Copper atoms randomly occupying zirconium lattice sites in ZrN [Fm-3m, #225] (c = 2.9/100 per lattice site, or 6% relative to Zr sites only) was studied in r2SCAN on PBEsol geometries, where its approximate relative contribution of zirconium to the PDOS at EF equals 80 %, its approximate relative contribution of nitrogen to the PDOS at EF equals 18 % and its approximate relative contribution of copper to the PDOS at EF equals 2 %.